Computed values

r²SCAN run on TaW5Mo6 [Immm], neutral antisite Mo on the W sublattice (MoW) (site 2 of 3), 24-atom cell finished: electronic density of states near the Fermi level (within about 0.4 eV) = 0.459 states/eV per atom